Computed values

formula & symmetry & system & functional & result \\
\hline
Mo & #229 & interstitial C paired with W substituting for Mo, separated by 4.84 Å, 1 host atom adjacent to both, 6 Mo around C, 108-site supercell & DFT (r2SCAN) & change in relaxation volume upon pair formation 0.0 Å³; maximum host-atom displacement 0.37 Å; Bader charge on W -0.13 e; shortest tungsten-molybdenum distance 2.69 Å; off-centre shift of tungsten relative to its lattice site 0.11 Å; Bader charge on C -1.49 e \\
Cu & #225 & complex of two tantalum atoms replacing two copper atoms, 108-site supercell, pair separation 3.57 Å, lattice-site separation 3.57 Å, 4 common host neighbors & DFT (r2SCAN) & change in relaxation volume upon pair formation 0.2 Å³; maximum host-atom displacement 0.10 Å; Bader charge on Ta 1.19 e; shortest tantalum-copper distance 2.59 Å; off-centre shift of tantalum relative to its lattice site 0.00 Å \\
Ru & #194 & Cu_Ru–S_Ru defect pair, 96-site supercell, pair separation 2.86 Å, lattice-site separation 2.71 Å, 3 common host neighbors & DFT (r2SCAN) & change in relaxation volume upon pair formation 0.3 Å³; maximum host-atom displacement 0.07 Å; Bader charge on Cu 0.08 e; shortest copper-ruthenium distance 2.62 Å; off-centre shift of copper relative to its lattice site 0.07 Å; Bader charge on S -0.55 e \\
Rh & #225 & H-N interstitial pair, 108-site supercell, H–N distance 4.66 Å, no shared host neighbors, H coordinated by 6 Rh and N by 6 Rh & DFT (r2SCAN) & change in relaxation volume upon pair formation 0.0 Å³; maximum host-atom displacement 0.11 Å; Bader charge on H -0.08 e; shortest hydrogen-rhodium distance 1.92 Å; Bader charge on N -0.88 e; shortest nitrogen-rhodium distance 2.00 Å \\